DFT results

MS1 gives O₁₂Sc₆W (space group R3̄) a ΔH_f of -3.4 eV per atom. Experimentally, it has a formation enthalpy of -6577.2 kJ/mol.

PET-OMat-S (machine-learned potential) predicts that AgInSnTe₄ (space group I4̄) has a ΔH_f of -0.2 eV per atom.

TM predicts that As₂C₂TaTi₃ (space group P3m1) (remark: doubtful: it includes the strain energy of another functional's geometry) has a ΔH_f of -1.0 eV per atom.

HSE predicts that NbSe₂Te₂W (space group P6̄m2) (remark: doubtful: it includes the strain energy of another functional's geometry) has a ΔH_f of -0.5 eV per atom.

GGA-PBEsol predicts that Ti4GaPb (space group P-6m2) has a ΔH_f of -0.2 eV per atom.

WC gives GaOsTl (space group I4mm) (remark: doubtful: it includes the strain energy of another functional's geometry) a ΔH_f of 0.5 eV per atom.

GGA-PBEsol predicts that SnPbSi4C2Ge4 (space group Cm) (remark: doubtful: it relaxed to a cell whose proportions differ from the given one's by over 8%) has a ΔH_f of 0.3 eV per atom.

rMS-RPBEl predicts that CuPPd (space group F4̄3m) has a ΔH_f of -0.2 eV per atom.

SOGGA gives rock-salt ZnTe (space group Fm-3m) a ΔH_f of -0.2 eV per atom. When ZnTe (zincblende, F-43m) is measured, the formation enthalpy is -120.5 kJ/mol (298 K).

r²SCAN+rVV10 gives Hg₄MnSe₂Te₃ (space group Imm2) (remark: not the ground state; doubtful: it includes the strain energy of another functional's geometry) a ΔH_f of -0.3 eV per atom.

PET-OMat-S (machine-learned potential) gives Nb₃Pt₂ (space group I4/mmm) a ΔH_f of -0.5 eV per atom.

HSE predicts that MoWPt8 (space group P4/m) has a ΔH_f of -0.3 eV per atom.

SevenNet-0 (machine-learned potential) gives As₂B₃InSb₂ (space group Amm2) a ΔH_f of 0.3 eV per atom.

SCAN gives Pb₅SSe₄ (space group R3m) (remark: doubtful: it includes the strain energy of another functional's geometry) a ΔH_f of -0.4 eV per atom.

HSE predicts that GeNiSb (space group R3̄m) (remark: doubtful: it includes the strain energy of another functional's geometry) has a ΔH_f of -0.1 eV per atom.

PBEsol+SOC gives InAl2SbAs2 (space group Immm) (remark: doubtful: it includes the strain energy of another functional's geometry) a ΔH_f of -0.1 eV per atom.

LDA predicts that Mg3HgO4 (space group P4/nmm) (remark: doubtful: it includes the strain energy of another functional's geometry) has a ΔH_f of -2.4 eV per atom.

r²SCAN predicts that Cu₂MnSe₃SnTe (space group Cm) has a ΔH_f of -0.4 eV per atom.

GGA-PBEsol predicts that Ti3NiRh2 (space group P4/mmm) has a ΔH_f of -0.6 eV per atom.

HSE gives NbV₅ (space group P3̄m1) a ΔH_f of 0.0 eV per atom.

PET-MAD-S 1.6 (machine-learned potential) predicts that GaSb (space group Pa3̄) has a ΔH_f of -0.1 eV per atom. Experimentally, GaSb (zincblende, F-43m) has a formation enthalpy of -43.9 kJ/mol, or -0.227 eV/atom (300 K).

RPA@r²SCAN gives RhSn₂ (space group Fm3̄m) a ΔH_f of -0.4 eV per atom.

HSE gives Ag₅In (space group P6̄2m) a ΔH_f of -0.1 eV per atom.

LDA predicts that Ag2Fe2TeS3 (space group C2) (remark: not the ground state; doubtful) has a ΔH_f of -0.2 eV per atom.